Computed values

Crystal	Symmetry	System	Functional	Remark	Result
β-indium(II) selenide	-	Si substituting for In (SiIn), 1/16 substitution	r²SCAN+D3(BJ)	-	theoretical energy of the lowest unoccupied state relative to the highest occupied state 0.000 eV
Sr3Sn2O7	Cmcm	Ag substituting for Sn, 1 in 8	SOGGA11-X	-	theoretical energy of the lowest unoccupied state relative to the highest occupied state 3.187 eV; net spin magnetization integrated over the cell 1 μB; maximum spin magnetic moment on a single atom 0.349 μB
C40 chromium disilicide	-	Sn substituting for Cr (SnCr), 1/9 substitution	HISS	-	theoretical energy of the lowest unoccupied state relative to the highest occupied state 0.059 eV
CaAg2O4	I41/a	Pd substituting for Ag (PdAg), 1/8 substitution	DFT-PBEsol	-	theoretical energy of the lowest unoccupied state relative to the highest occupied state 0.177 eV
In2PAs	Cm	neutral antisite As on the P sublattice (AsP) (site 1 of 2), 32-atom host supercell	BLYP	-	theoretical energy of the lowest unoccupied state relative to the highest occupied state 0.085 eV
HfTiZn2	P4/mmm	-	hybrid DFT (HSE06)	-	theoretical energy of the lowest unoccupied state relative to the highest occupied state 0.000 eV
WMoS3Se	Imm2	neutral vacancy on the S sublattice (VS) (site 3 of 3), 24-atom host supercell	DFT-PBEsol	-	theoretical energy of the lowest unoccupied state relative to the highest occupied state 0.000 eV
SrMnF5	C2/c	Br substituting for F (BrF) (site 1 of 3), 1/20 substitution	hybrid DFT (HSE06)	not the ground state	theoretical energy of the lowest unoccupied state relative to the highest occupied state 2.956 eV; net spin magnetization integrated over the cell 16 μB; maximum spin magnetic moment on a single atom 3.442 μB
zinc titanium nitride	I-42d	neutral vacancy on the Ti sublattice (VTi), 40-atom host supercell	DD-RSH-CAM	-	theoretical energy of the lowest unoccupied state relative to the highest occupied state 1.837 eV; net spin magnetization integrated over the cell 4 μB; maximum spin magnetic moment on a single atom 0.695 μB
B20 RuGe	-	Cl substituting for Ge (ClGe), dopant: Cl, 6.25%	DFT (r2SCAN)	-	theoretical energy of the lowest unoccupied state relative to the highest occupied state 0.000 eV
wurtz-stannite MgCu2SiS4	-	Ni substituting for Mg (NiMg), 1/4 substitution	hybrid DFT (HSE06)	-	theoretical energy of the lowest unoccupied state relative to the highest occupied state 1.513 eV; net spin magnetization integrated over the cell 2 μB; maximum spin magnetic moment on a single atom 1.537 μB
Cd4HgS3Te2	Cm	-	WC	-	theoretical energy of the lowest unoccupied state relative to the highest occupied state 0.175 eV